Computed values

r²SCAN gives Sn2BiNbO6 in P4/mmm (remark: doubtful: it includes the strain energy of another functional's geometry) a formation energy of -1.42 eV per atom. r²SCAN predicts that TaTiRu3Co3 in P4mm has a formation energy of -0.12 eV per atom. PBEsol gives Ga4TeSeS2 in Ama2 a formation energy of -0.39 eV per atom. MACE-MPA-0 (machine-learned potential) predicts that La2YAl3O9 in Cmmm has a formation energy of -3.42 eV per atom. r²SCAN predicts that Mg3Cu2O5 in Immm (remark: doubtful: it includes the strain energy of another functional's geometry) has a formation energy of -1.97 eV per atom. r²SCAN predicts that InAlTe2 in R-3m has a formation energy of -0.35 eV per atom. r²SCAN+rVV10 gives CaTi4Se8 in R-3m (remark: doubtful: it includes the strain energy of another functional's geometry) a formation energy of -1.47 eV per atom. PBEsol gives Mn3Co3Sn2 in P4mm (remark: not the ground state) a formation energy of 0.10 eV per atom. r²SCAN+D3(BJ) gives GaAlO3 in Cm a formation energy of -2.71 eV per atom. r²SCAN predicts that Hf8C3N3 in C2/m (33% unlike-species pairs, C2/m ordering) has a formation energy of -1.35 eV per atom. WC predicts that L12 TaRh3 in Pm-3m has a formation energy of -0.63 eV per atom. r²SCAN predicts that InGa2As3 in I-4m2 (remark: doubtful: it includes the strain energy of another functional's geometry) has a formation energy of -0.42 eV per atom. PBE gives AgCuAuSn in F-43m a formation energy of 0.03 eV per atom. PBEsol gives In2PCl in R-3m a formation energy of -0.33 eV per atom. PET-OMAD-S (machine-learned potential) predicts that CaLa2Ti in P-3m1 has a formation energy of 0.24 eV per atom. PBEsol gives InVO4 in Cmmm a formation energy of -1.95 eV per atom.